Relaxed structures from a DFT study of the gas-phase reaction MoH2Cp2 + Si(CH3)(OSiH3)3 → MoH2(CH3)Cp + Si(OSiH3)3(cyclo[CHCHCHCHCH]); second reactant: a molecular model of a methyl, surface modeled: a low-k organosilicate

They can include metastable forms and fragments. Learned potentials proposed many of the starting structures.

The reactants' complex (11 C, 24 H, 1 Mo, 3 O and 4 Si atoms, singlet), relaxed in ωB97X-D3(BJ):
43
pbc="F F F"
Mo 0.817 -1.185 1.622
C -0.881 -2.734 1.398
H -1.895 -2.57 1.757
C 0.192 -3.291 2.153
H 0.129 -3.672 3.17
C 1.338 -3.321 1.29
H 2.314 -3.728 1.547
C 0.969 -2.772 0.017
H 1.599 -2.691 -0.867
C -0.408 -2.419 0.096
H -0.99 -1.963 -0.702
C 2.753 -0.049 1.316
H 3.328 -0.06 0.393
C 2.882 -0.955 2.421
H 3.579 -1.789 2.478
C 1.978 -0.549 3.458
H 1.862 -1.002 4.44
C 1.304 0.616 2.987
H 0.546 1.176 3.531
C 1.776 0.92 1.683
H 1.434 1.745 1.061
H 0.084 -0.188 0.508
H -0.57 -0.639 2.377
C 1.376 0.702 -2.148
H 1.549 -0.041 -1.356
H 2.046 1.56 -1.983
H 1.621 0.256 -3.124
Si -0.382 1.238 -2.113
O -0.699 2.269 -3.346
Si -1.306 3.796 -3.385
H -1.458 4.187 -4.807
H -0.381 4.743 -2.709
H -2.631 3.85 -2.714
O -0.761 2.036 -0.739
Si -1.844 1.896 0.491
H -2.517 0.575 0.467
H -1.156 2.116 1.783
H -2.874 2.954 0.316
O -1.362 -0.063 -2.279
Si -2.975 -0.202 -2.561
H -3.671 1.057 -2.185
H -3.499 -1.324 -1.743
H -3.218 -0.483 -3.998

An intermediate (11 C, 24 H, 1 Mo, 3 O and 4 Si atoms, singlet), relaxed in ωB97X-D3(BJ):
43
pbc="F F F"
Mo 0.225 0.234 0.82
C 0.967 -0.493 2.989
H 0.591 -0.06 3.911
C 2.111 -0.078 2.284
H 2.776 0.74 2.556
C 2.229 -0.905 1.124
H 3.017 -0.856 0.377
C 1.172 -1.853 1.135
H 1.043 -2.676 0.438
C 0.357 -1.561 2.266
H -0.529 -2.116 2.568
C 0.599 2.687 2.583
H 1.468 3.007 3.16
C -0.523 2.065 3.064
H -0.733 1.811 4.105
C -1.359 1.682 1.931
H -2.386 1.326 2.011
C -0.804 2.307 0.776
H -1.3 2.486 -0.175
C 0.497 2.723 1.133
H 1.195 3.229 0.467
H -0.868 0.51 -0.419
H -1.225 -0.532 0.949
C 1.462 0.881 -0.922
H 1.826 0.131 -1.635
H 2.351 1.341 -0.468
H 0.943 1.667 -1.489
Si -0.358 -1.055 -1.18
O -0.818 -0.311 -2.585
Si -1.115 1.088 -3.356
H 0.087 1.541 -4.102
H -1.501 2.155 -2.391
H -2.235 0.888 -4.308
O 0.863 -2.031 -1.73
Si 1.218 -2.426 -3.283
H 2.289 -3.455 -3.241
H 0.04 -2.978 -3.999
H 1.727 -1.241 -4.024
O -1.573 -2.131 -0.878
Si -3.076 -1.968 -0.262
H -3.078 -2.249 1.2
H -3.977 -2.937 -0.932
H -3.597 -0.589 -0.471
